Calculated properties

Task: estimate the r2SCAN+rVV10 result for a Mn-on-Al substitution (Mn_Al) in AlB2 (aluminum diboride) [P6/mmm] (site fraction 1/24).
Answer: DOS within ~0.4 eV of EF 0.122 states/eV per atom, spin polarization around the Fermi energy 3.17 %, total magnetization of the cell 2.877 Bohr magnetons and maximum local spin moment 3.148 Bohr magnetons

Task: estimate the HSE06+D3(BJ) result for the neutral I self-interstitial (I_i) in I (iodine) [P2/c] (32-atom supercell, referenced to the pure elements) (remark: doubtful: it includes the strain energy of another functional's geometry).
Answer: formation enthalpy 1.6 eV

Q: What does HSE06 hybrid DFT give for Y2LuScO6(010) surface [P2_1/c] (d_slab = 8.2 Å)?
A: The EA is 1.8 eV.

Q: What does r2SCAN+SOC give for Ta3MoGa2C2 [P3m1]?
A: The DOS within ~0.4 eV of EF is 0.390 states/eV per atom.

Task: estimate the PET-MAD-S 1.6 (machine-learned potential) result for ScPtAg [P4/nmm].
Answer: single-crystal elastic constant C44 38.05 GPa and νH 0.351

Q: What does DFT (PBEsol) give for Ga12Te3Se3S4 [P2/m]?
A: The DOS within ~0.4 eV of EF is 0.331 states/eV per atom and the mixing enthalpy with respect to R-3m Ga6Se3S2 and R-3m Ga6Te3S2 is 8.426 meV atom⁻¹.

Task: estimate the r2SCANh result for N substituting for O in Ni2SiO4 [Fd-3m] (1 in 16).
Answer: total magnetization of the cell 15 Bohr magnetons and maximum local spin moment 1.724 Bohr magnetons

Task: estimate the HSE06 hybrid DFT result for a neutral Zr interstitial in ZrRhAl2 [P4/mmm] (32-atom cell, from the pure elements) (remark: doubtful: it includes the strain energy of another functional's geometry).
Answer: formation enthalpy 4.3 eV